Computed values

PET-OMat-S+D3(BJ) (machine-learned potential) run on Bi2Te2Se, 2D form, strained +1% along both in-plane axes finished: lowest optical phonon at the zone centre (negative if imaginary) = 38.04 cm⁻¹
MACE-MPA-0 (machine-learned potential) run on Pb2SnTiO6 (R3m) finished: energy relative to the P4/mmm structure = -16.51 meV/atom
LDA run on ZrPI (P3m1) finished: mean electron effective mass = 0.62 electron masses
PBEsol run on Au10CdSn (C2, No. 5), +0.75% (001) biaxial strain finished: longest distance from Cd to its first shell of neighbours = 2.970 Å, strain normal to the (001) plane = -0.932 %